First-principles data

Task: estimate the DFT-r2SCAN result for an O atom (bonded to 1 In and 2 Ga; to 2 In and 2 Ga without the defect; 2.90 Å from the defect) at an O vacancy (charge +2; the missing O was bonded to 2 In and 1 Ga; nearest metals In at 2.2 Å, In at 2.2 Å, Ga at 2.9 Å, In at 3.1 Å and Ga at 3.2 Å) in amorphous In-Ga-O with In:Ga = 2:1 (remark: such values missed their lab check; a learned potential made the glass; the sign means little, as η is near 1).
Answer: quadrupole coupling C_Q of ¹⁷O 5.17 MHz and field-gradient asymmetry η 0.91